YNi₂Ga₃ (P6/mmm, #191) by DFT-r2SCAN -> K0 127 GPa
LaFeCoC₂ (I4̄m2, #119) by DFT-r2SCAN -> K0 181 GPa
KGdSiS4 (P21) by r2SCAN+rVV10 -> K0 30 GPa
Tm₂CoGe₂ (C2/m, #12) by DFT-r2SCAN -> K0 100 GPa
lutetium cobalt oxide perovskite by r2SCAN+U -> K0 230 GPa
Mn₂VTe₄ (C2/m, #12) by DFT-r2SCAN -> K0 53 GPa
LaNiIn₆ (P4/mmm, #123) by DFT-r2SCAN -> K0 65 GPa
Ca3Sn (P63/mmc) by DFT-r2SCAN -> K0 32 GPa
YPt₃Al₉ (R32, #155) by DFT-r2SCAN -> K0 128 GPa
C4H9NO4S (Pc) by r2SCAN+rVV10 -> K0 17 GPa
Ba₂GeSe₂S₂ (P2₁/m, #11) by r2SCAN+rVV10 -> K0 34 GPa
C₁₅H₉BF₂O₃ (P1̄, #2) by r2SCAN+rVV10 -> K0 13 GPa